DFT results

rock-salt magnesium selenide (Fm-3m), Hf at the Mg position, on 1 of 16 sublattice sites by PET-OMat-S (machine-learned potential) => substitution energy 1.80 eV
Ba2FeGe2O7 (P-421m), Bi substituting for Ge, 1 in 8 by mBEEF => net spin moment of the cell 17 μB, largest spin moment on one atom 3.814 μB
MgNY3 (10-10) (R-3c), film 5.9 angstroms in thickness by DFT (PBEsol) => density of states within about 0.2 eV of the Fermi level 1.036 states/eV per atom
MgY2Zn3 (P-3m1) by DFT (PBEsol) => density of states within about 0.4 eV of the Fermi level 0.524 states/eV per atom